Calculated properties

formula	space group	system	theory	remark	result
wurtzite GaN	P63mc	Ge on Ga's site next to P on N's site, charge +1	r2SCAN meta-GGA	such values missed their lab check, which had only other elements	Ga 2p ΔBE (initial state, defective minus perfect crystal, 3-atom average at 2.8 Å from the defect center) 0.53 eV; initial-state shift in Ga 2p core-electron binding energy (ΔCEBE) from its perfect-crystal value, for a single atom 3.0 Å from the defect center 0.61 eV; Ga 2p ΔBE (initial state, defective minus perfect crystal, 4-atom average at 3.3 Å from the defect center) 0.52 eV; Ga 2p ΔBE (initial state, defective minus perfect crystal, 2-atom average at 3.8 Å from the defect center) 0.46 eV; Ga 2p ΔBE (initial state, defective minus perfect crystal, 2-atom average at 4.0 Å from the defect center) 0.43 eV
beta-Ga2O3	C2/m	interstitial H next to interstitial O, charge -1	r2SCAN meta-GGA	such values missed their lab check, which had only other elements	Ga 2p ΔBE (initial state, defective minus perfect crystal, 2-atom average at 2.2 Å from the defect center) -0.85 eV; initial-state shift in Ga 2p core-electron binding energy (ΔCEBE) from its perfect-crystal value, for a single atom 2.4 Å from the defect center -0.28 eV; initial-state shift in Ga 2p core-electron binding energy (ΔCEBE) from its perfect-crystal value, for a single atom 2.6 Å from the defect center 0.04 eV; Ga 2p ΔBE (initial state, defective minus perfect crystal, 2-atom average at 2.7 Å from the defect center) -0.06 eV
GaAs	-	Na replacing Ga, charge -2	r2SCAN meta-GGA	such values missed their lab check, which had only other elements; one k-point can split like atoms by about 0.3 eV	Ga 2p ΔBE (initial state, defective minus perfect crystal, 11-atom average at 4.0 Å from the defect center) -0.58 eV